the product complex of the gas-phase ligand exchange RhCl(PF3)2 + AlI3 → RhI(PF3)2 + AlClI2 (singlet) was studied in PW6B95-D3(BJ)//ωB97X-D3(BJ) (remark: not checked against measurements), where its enthalpy change from the free reactants at 298 K equals -227.6 kJ mol⁻¹.

the product complex of the gas-phase protolysis CoCp2 + N2H4 → Co(NH2NH)Cp + CpH (doublet) was studied in r2SCAN-D4//ωB97X-D3(BJ) (remark: not checked against measurements), where its enthalpy change from the free reactants at 298 K equals 73.6 kJ mol⁻¹.